Mg4RhPtSi2 (magnesium rhodium platinum silicide) (P-6m2) was studied in DFT-r2SCAN, where its interband ε2 (0.5 eV) equals 5.4, its interband ε2 (0.75 eV) equals 22, its interband ε2 (1 eV) equals 15, its interband ε2 (1.25 eV) equals 14, its interband ε2 (1.5 eV) equals 10 and its interband ε2 (2 eV) equals 15. Sr2Cu2Ga3 intermetallic (C2/m) was studied in DFT-r2SCAN, where its interband ε2 (0.5 eV) equals 54, its interband ε2 (0.75 eV) equals 36, its interband ε2 (1 eV) equals 30, its interband ε2 (1.25 eV) equals 24, its interband ε2 (1.5 eV) equals 23 and its interband ε2 (2 eV) equals 18.